DFT results

Compound	Symmetry	Functional	Remark	Formation energy [eV/atom]
SnAlSr	P-6m2	PET-OMat-S (machine-learned potential)	-	-0.40
Ru6AlNb2Ti3	C2/m	GAM	-	-0.60
CuRu2W	Fm-3m	r2SCAN+SOC	-	0.07
ScYAs	P4/nmm	DFT (PBEsol)	-	-1.11
CuLuOS	R-3m	optB88-vdW	doubtful: it includes the strain energy of another functional's geometry	-2.21
Hf4O	Pm-3m	r2SCAN meta-GGA	-	-1.11
Zn5Hg3S5Se3	P3m1	optB86b-vdW	doubtful: it includes the strain energy of another functional's geometry	-0.53
Ti2ZrSSe5	Cm	r2SCAN+D3(BJ)	-	-1.43
Zn2MgS2Se	I-4m2	r2SCAN+D3(BJ)	doubtful: it includes the strain energy of another functional's geometry	-1.17
Ti2N2O	Cmc21	DFT (PBEsol)	-	-1.87
Pd3Ir	Pm-3m	RPA@r2SCAN	-	0.14
MoVTiTe6	Cm	BEEF-vdW	-	-0.35
Mo3Ge2Sn	P3m1	mBEEF	doubtful: it includes the strain energy of another functional's geometry	0.63
Mg3GeN	Pm-3m	MS2	-	-0.48
AlRhW	P3112	r2SCAN+D3(BJ)+SOC	-	-0.25
PdGeTe	F-43m	RPA@r2SCAN	doubtful: it includes the strain energy of another functional's geometry	-0.15
K2TeO3 (potassium tellurite)	P321	DFT (PBEsol)	-	-1.52
MgSiS3	R-3	PBEsol+D3(BJ)	-	-1.06
Al2Ag2Se3S	C2	HSE06 hybrid DFT	-	-0.80
InZnAuBa	R3m	RPA@r2SCAN	-	-0.43
MoWV2Si4	Pmm2	HSE06 hybrid DFT	doubtful: it relaxed to a cell whose proportions differ from the given one's by over 8%	-0.25
GaNiLa	P-6m2	r2SCAN meta-GGA	-	-0.53
AgLa2Mg	Fm-3m	PBEsol+SOC	-	-0.10
GaScN2	P4/nmm	RPA@r2SCAN	-	-1.10
Al2In3SbTe6	C2/m	HSE06 hybrid DFT	-	-0.30
Ta2SrBaO6	P4/mmm	vdW-DF2	-	-3.24
BeNaP	P-6m2	SCAN	-	-0.58
Cd6S5Se	Pmm2	PET-MAD-S 1.6 (machine-learned potential)	-	-0.82
CuSrLiCl5F	P1	DFT (PBEsol)	-	-1.59
Pt3Ta	Pm-3m	rev-vdW-DF2	-	-0.54
RuCa4N4	P-1	r2SCAN meta-GGA	-	-0.78
AuRbF6	R-3m	DFT (PBEsol)	-	-1.56